[r2SCAN meta-GGA] amorphous InGaZnO_x (In/Ga/Zn molar ratio 1/1/2), O atom (bonded to 2 Ga and 2 Zn; 2.61 Å from the defect) at interstitial H (charge -1; as H on metal; nearest metals Zn at 1.6 Å, Zn at 1.9 Å, Zn at 2.6 Å, Ga at 2.8 Å and Zn at 3.2 Å) (remark: not checked against measurements; a learned potential made the glass; usually not the lowest form at this charge; without the cell's charged background, about 0.2 eV higher per unit of positive charge; with the core hole its sign may differ): initial-state contribution to the O 1s binding energy shift from the average over O atoms in the defect-free film = 0.98 eV, defect-induced initial-state shift in the O 1s binding energy of the same atom = -0.26 eV
[r2SCAN meta-GGA] a-InGaZnO4, O atom (bonded to 1 In and 3 Zn; 3.23 Å from the defect) at an O vacancy holding one H (charge -1; as H on metal; the missing O was bonded to 1 In and 2 Ga; nearest metals Ga at 1.5 Å, Zn at 1.6 Å, Zn at 2.3 Å, Ga at 2.5 Å and Ga at 3.0 Å) (remark: not checked against measurements; a learned potential made the glass; metals trap two of the electrons, and in HSE06 such forms are almost never as stable as charge +1; without the cell's charged background, about 0.2 eV higher per unit of positive charge; with the core hole its sign may differ): initial-state contribution to the O 1s binding energy shift from the average over O atoms in the defect-free film = -0.36 eV, defect-induced initial-state shift in the O 1s binding energy of the same atom = -0.14 eV
[r2SCAN meta-GGA] amorphous In-Ga-Zn oxide (In:Ga:Zn = 1:3:2), O atom (bonded to 1 In, 1 Ga and 1 Zn; 2.94 Å from the defect) at an O vacancy holding two H (charge +2; as one H on metal and a hydroxyl; the missing O was bonded to 2 In, 1 Ga and 1 Zn; nearest metals Ga at 1.7 Å, In at 2.2 Å, Zn at 2.6 Å, In at 2.7 Å and Ga at 3.7 Å) (remark: not checked against measurements; a learned potential made the glass; without the cell's charged background, about 0.2 eV higher per unit of positive charge; with the core hole its sign may differ): initial-state contribution to the O 1s binding energy shift from the average over O atoms in the defect-free film = 0.14 eV, defect-induced initial-state shift in the O 1s binding energy of the same atom = 0.13 eV
[r2SCAN meta-GGA] amorphous InZnO_x (In/Zn = 1/3), O atom (neighbours Zn at 2.04 Å (which has 4 O), Zn at 2.04 Å (5 O), In at 2.14 Å (6 O), In at 2.16 Å (6 O)), no defects, quench #3 (remark: not checked against measurements; a learned potential made the glass): initial-state contribution to the O 1s binding energy shift from the average over O atoms in the defect-free film = -0.12 eV
[r2SCAN meta-GGA] amorphous InGaZnO_x (In/Ga/Zn molar ratio 4/2/3), O atom (bonded to 2 In and 1 Zn; 3.25 Å from the defect) at interstitial H (charge -1; as a hydroxyl; nearest metals Zn at 2.4 Å, Zn at 2.4 Å, Ga at 2.5 Å, Zn at 2.6 Å and Ga at 2.8 Å) (remark: not checked against measurements; a learned potential made the glass; it may ionize in a larger cell; metals trap two of the electrons, and in HSE06 such forms are almost never as stable as charge +1; without the cell's charged background, about 0.2 eV higher per unit of positive charge; with the core hole its sign may differ): initial-state contribution to the O 1s binding energy shift from the average over O atoms in the defect-free film = -0.42 eV, defect-induced initial-state shift in the O 1s binding energy of the same atom = 0.24 eV
[r2SCAN meta-GGA] amorphous InGaZnO_x (In/Ga/Zn molar ratio 1/3/6), O atom (bonded to 3 Ga; 2.87 Å from the defect) at an O vacancy holding one H (charge -1; as H on metal; the missing O was bonded to 2 Ga and 2 Zn; nearest metals Ga at 1.8 Å, Ga at 2.2 Å, Zn at 2.4 Å, Zn at 2.6 Å and Zn at 2.9 Å) (remark: not checked against measurements; a learned potential made the glass; metals trap two of the electrons, and in HSE06 such forms are almost never as stable as charge +1; without the cell's charged background, about 0.2 eV higher per unit of positive charge; with the core hole its sign may differ): initial-state contribution to the O 1s binding energy shift from the average over O atoms in the defect-free film = 0.55 eV, defect-induced initial-state shift in the O 1s binding energy of the same atom = -0.15 eV
[r2SCAN meta-GGA] amorphous InGaO_x (In/Ga = 1/2), O atom (bonded to 3 Ga; 3.50 Å from the defect) at interstitial H (charge -1; as a hydroxyl; nearest metals In at 2.6 Å, In at 2.8 Å, Ga at 2.9 Å, Ga at 3.0 Å and Ga at 3.4 Å) (remark: not checked against measurements; a learned potential made the glass; metals trap two of the electrons, and in HSE06 such forms are almost never as stable as charge +1; without the cell's charged background, about 0.2 eV higher per unit of positive charge; with the core hole its sign may differ): initial-state contribution to the O 1s binding energy shift from the average over O atoms in the defect-free film = 0.07 eV, defect-induced initial-state shift in the O 1s binding energy of the same atom = -0.10 eV
[r2SCAN meta-GGA] amorphous InGaZnO_x (In/Ga/Zn molar ratio 5/1/3), O atom (bonded to 2 In and 2 Zn; 3.68 Å from the defect) at interstitial H (charge +1; as a hydroxyl; nearest metals Zn at 2.4 Å, In at 2.6 Å, Ga at 2.6 Å, In at 2.8 Å and In at 3.1 Å) (remark: not checked against measurements; a learned potential made the glass; without the cell's charged background, about 0.2 eV higher per unit of positive charge; with the core hole its sign may differ): initial-state contribution to the O 1s binding energy shift from the average over O atoms in the defect-free film = -0.09 eV, defect-induced initial-state shift in the O 1s binding energy of the same atom = 0.10 eV
[r2SCAN meta-GGA] amorphous InGaZnO_x (In/Ga/Zn molar ratio 2/2/1), O atom (bonded to 1 In and 2 Ga; 3.98 Å from the defect) at interstitial H (charge -1; as a hydroxyl; nearest metals Zn at 2.5 Å, Ga at 2.5 Å, In at 2.8 Å, Zn at 2.8 Å and In at 3.0 Å) (remark: not checked against measurements; a learned potential made the glass; metals trap two of the electrons, and in HSE06 such forms are almost never as stable as charge +1; without the cell's charged background, about 0.2 eV higher per unit of positive charge; with the core hole its sign may differ): initial-state contribution to the O 1s binding energy shift from the average over O atoms in the defect-free film = 0.11 eV, defect-induced initial-state shift in the O 1s binding energy of the same atom = 0.16 eV
[r2SCAN meta-GGA] amorphous InGaO_x (In/Ga = 1/1), O atom (bonded to 2 In and 1 Ga; 3.95 Å from the defect) at an O vacancy holding one H (charge +1; as H on metal; the missing O was bonded to 4 In; nearest metals In at 2.2 Å, In at 2.3 Å, In at 2.4 Å, In at 2.5 Å and In at 3.7 Å) (remark: not checked against measurements; a learned potential made the glass; without the cell's charged background, about 0.2 eV higher per unit of positive charge; with the core hole its sign may differ): initial-state contribution to the O 1s binding energy shift from the average over O atoms in the defect-free film = -0.30 eV, defect-induced initial-state shift in the O 1s binding energy of the same atom = -0.01 eV
[r2SCAN meta-GGA] amorphous InGaZnO_x (In/Ga/Zn molar ratio 2/1/1), O atom (bonded to 1 In, 1 Ga and 1 Zn; 2.89 Å from the defect) at an O vacancy holding one H (charge -1; as H on metal; the missing O was bonded to 4 In; nearest metals In at 1.9 Å, In at 2.4 Å, In at 2.7 Å, In at 2.9 Å and In at 3.5 Å) (remark: not checked against measurements; a learned potential made the glass; it may ionize in a larger cell; metals trap two of the electrons, and in HSE06 such forms are almost never as stable as charge +1; without the cell's charged background, about 0.2 eV higher per unit of positive charge; with the core hole its sign may differ): initial-state contribution to the O 1s binding energy shift from the average over O atoms in the defect-free film = -0.06 eV, defect-induced initial-state shift in the O 1s binding energy of the same atom = 0.18 eV
[r2SCAN meta-GGA] amorphous InGaZnO_x (In/Ga/Zn molar ratio 3/1/2), O atom (bonded to 1 In and 2 Ga; 3.95 Å from the defect) at interstitial H (charge -1; as H on metal; nearest metals In at 1.8 Å, In at 2.1 Å, Zn at 2.6 Å, Ga at 3.1 Å and In at 3.2 Å) (remark: not checked against measurements; a learned potential made the glass; usually not the lowest form at this charge; without the cell's charged background, about 0.2 eV higher per unit of positive charge; with the core hole its sign may differ): initial-state contribution to the O 1s binding energy shift from the average over O atoms in the defect-free film = 0.12 eV, defect-induced initial-state shift in the O 1s binding energy of the same atom = 0.01 eV